Computed values

| crystal | space group | case | method | result |
|---|---|---|---|---|
| ZrTaGaC | P-3m1 | P-3m1 order with 17% unlike pairs | GGA-PBEsol | density of states within about 0.4 eV of the Fermi energy 0.334 states/eV per atom |
| Ti2CrCN2 | #42 | at 8 GPa | r2SCAN+rVV10 | density of states within about 0.4 eV of the Fermi energy 0.260 states/eV per atom; largest local spin magnetic moment μ_spin 2.231 μB |